1. PdF4 (R3): r²SCAN formation energy from the elements -1.3 eV/atom
2. monoclinic HfMoO7Te (P21/m): r²SCAN+D4 formation energy from the elements -2.3 eV/atom
3. scheelite NbLuO4: r²SCAN formation energy from the elements -3.4 eV/atom
4. monoclinic CdSrSb2 (C2/m): r²SCAN+rVV10 formation energy from the elements -0.7 eV/atom
5. rhombohedral Be2Os3Ru2Ti3 (R-3m): r²SCAN formation energy from the elements -0.4 eV/atom
6. trigonal Be6B2C3 (P-3m1): r²SCAN formation energy from the elements -0.1 eV/atom
7. monoclinic Mg2CaSrSi2 (P21/m): r²SCAN formation energy from the elements -0.5 eV/atom
8. cubic ZnNaP (F-43m): HSE06 formation energy from the elements -0.3 eV/atom